DFT results

Task: estimate the DFT-r2SCAN result for monoclinic Al1 Cr1 Ga2 Se6 (C2/c).
Answer: absolute value of the nuclear quadrupole coupling constant of aluminum 5.05 MHz, Al NQR frequency ν_NQR (highest line) 1.51 MHz, EFG tensor eigenvalue V_zz for Cr 0.73 ×10²¹ V/m², chromium electric field gradient (EFG) asymmetry parameter 0.40, absolute value of the nuclear quadrupole coupling constant of chromium 2.65 MHz and Cr NQR frequency ν_NQR (highest line) 1.36 MHz

Task: estimate the DFT-r2SCAN result for orthorhombic Cr1 Mn1 Ru2 (Amm2).
Answer: absolute value of the nuclear quadrupole coupling constant of manganese 23.8 MHz and Mn NQR frequency ν_NQR (highest line) 7.15 MHz

Q: What does DFT-r2SCAN give for tetragonal Ga2 In2 Sr1 (I4/mmm)?
A: The absolute value of the nuclear quadrupole coupling constant of indium is 53.2 MHz, the In NQR frequency ν_NQR (highest line) is 8.87 MHz, the EFG tensor eigenvalue V_zz for Ga is -5.39 ×10²¹ V/m², the gallium electric field gradient (EFG) asymmetry parameter is 0.00, the absolute value of the nuclear quadrupole coupling constant of gallium is 22.3 MHz and the Ga NQR frequency ν_NQR (highest line) is 11.1 MHz.

Q: What does r2SCAN+rVV10 give for triclinic Cs1 Ge1 Se5 Ta1 (P1̄)?
A: The absolute value of the nuclear quadrupole coupling constant of germanium is 20.6 MHz, the Ge NQR frequency ν_NQR (highest line) is 3.31 MHz, the EFG tensor eigenvalue V_zz for Ta is 5.49 ×10²¹ V/m², the tantalum electric field gradient (EFG) asymmetry parameter is 0.31, the absolute value of the nuclear quadrupole coupling constant of tantalum is 421 MHz and the Ta NQR frequency ν_NQR (highest line) is 89.3 MHz.

Task: estimate the DFT-r2SCAN result for trigonal Ru1 Zn2 Zr3 (P3̄m1).
Answer: absolute value of the nuclear quadrupole coupling constant of zinc 0.180 MHz and Zn NQR frequency ν_NQR (highest line) 0.054 MHz

Q: What does r2SCAN+rVV10 give for RbAgH2Cl4 (I222)?
A: The absolute value of the nuclear quadrupole coupling constant of chlorine is 22.8 MHz and the Cl NQR frequency ν_NQR (highest line) is 12.0 MHz.

Q: What does DFT-r2SCAN give for hexagonal Cu1 Ni1 (P6₃/mmc)?
A: The absolute value of the nuclear quadrupole coupling constant of copper is 3.28 MHz and the Cu NQR frequency ν_NQR (highest line) is 1.64 MHz.

Q: What does DFT-r2SCAN give for monoclinic Bi1 Ga2 Sc8 (C2/m)?
A: The absolute value of the nuclear quadrupole coupling constant of bismuth is 108 MHz and the Bi NQR frequency ν_NQR (highest line) is 17.7 MHz.

Task: estimate the DFT-r2SCAN result for tetragonal Bi1 Ni2 Y5 (I4/mcm).
Answer: absolute value of the nuclear quadrupole coupling constant of bismuth 14.1 MHz and Bi NQR frequency ν_NQR (highest line) 2.34 MHz

Q: What does DFT-r2SCAN give for MgScGaS4 (Imma)?
A: The absolute value of the nuclear quadrupole coupling constant of scandium is 7.42 MHz, the Sc NQR frequency ν_NQR (highest line) is 1.55 MHz, the EFG tensor eigenvalue V_zz for Ga is -2.18 ×10²¹ V/m², the gallium electric field gradient (EFG) asymmetry parameter is 0.86, the absolute value of the nuclear quadrupole coupling constant of gallium is 9.03 MHz and the Ga NQR frequency ν_NQR (highest line) is 5.04 MHz.

Task: estimate the DFT-r2SCAN result for Ca2PdAl12 (P4/nbm).
Answer: absolute value of the nuclear quadrupole coupling constant of palladium 7.74 MHz and Pd NQR frequency ν_NQR (highest line) 2.32 MHz

Q: What does DFT-r2SCAN give for monoclinic Ge1 In1 Sr2 (P2₁/m)?
A: The absolute value of the nuclear quadrupole coupling constant of germanium is 7.20 MHz and the Ge NQR frequency ν_NQR (highest line) is 1.12 MHz.